[PET-OMat-S (machine-learned potential)] NaGeO₆I in P312, No. 149, -3% biaxial strain in the (0001) plane (remark: without LO-TO splitting): highest Γ-point phonon frequency = 696 cm^-1
[DFT-PBEsol] hexagonal vanadium diboride, +3% uniaxial strain along [0001] (remark: without LO-TO splitting): highest Γ-point phonon frequency = 962 cm^-1
[PET-MAD-S 1.6+D3(BJ) (machine-learned potential)] intermetallic LiNbRhIn in F4̄3m, No. 216 (remark: without LO-TO splitting): highest Γ-point phonon frequency = 379 cm^-1
[DFT-PBEsol] Mg₆SnO₈ (magnesium tin oxide) in Fm3̄m, No. 225 (remark: without LO-TO splitting): highest Γ-point phonon frequency = 608 cm^-1
[DFT-PBEsol] intermetallic AgAuIn₂Bi₂ in F222, No. 22 (remark: without LO-TO splitting): highest Γ-point phonon frequency = 157 cm^-1
[DFT-PBEsol] intermetallic VAg₂ in P6/mmm, No. 191 (remark: not the ground state; doubtful; without LO-TO splitting): highest Γ-point phonon frequency = 212 cm^-1
[DFT-r2SCAN] AuAl₄Si (gold aluminum silicide) in P4/mmm, No. 123 (remark: doubtful; without LO-TO splitting): highest Γ-point phonon frequency = 399 cm^-1
[DFT-HSE06] KInO₂ (potassium indium oxide) in R3̄m, No. 166, on the lattice of KLuO2 (remark: without LO-TO splitting): highest Γ-point phonon frequency = 464 cm^-1
[PET-OMAD-S (machine-learned potential)] Rh5Cd in P4/mmm (remark: without LO-TO splitting): highest Γ-point phonon frequency = 237 cm^-1
[DFT-r2SCAN] Sn₂Ge₃C in P3m1, No. 156, -1.2% biaxial strain in the (10-10) plane (remark: without LO-TO splitting): highest Γ-point phonon frequency = 610 cm^-1
[DFT-HSE06] PtNiAgAl3 in P4mm (remark: without LO-TO splitting): highest Γ-point phonon frequency = 370 cm^-1
[DFT-PBEsol] Rb₂ScCl₅ (rubidium scandium chloride) in P4/mmm, No. 123 (remark: without LO-TO splitting): highest Γ-point phonon frequency = 318 cm^-1